Simulation summary

An O atom (bonded to 1 In and 2 Ga; 2.17 Å from the defect) at interstitial H (charge -1; as a hydroxyl; nearest metals Ga at 2.2 Å, Zn at 2.4 Å, Ga at 2.4 Å, In at 2.9 Å and Ga at 3.0 Å) in amorphous form of InGaZnO₄ was studied in r²SCAN (remark: such values missed their lab check; a learned potential made the glass; metals trap two of the electrons, and in HSE06 such forms are almost never as stable as charge +1; includes a lasting rearrangement of the glass), where its ¹⁷O NMR quadrupolar coupling parameter C_Q equals 6.04 MHz and its asymmetry ηQ of the quadrupole coupling tensor equals 0.30.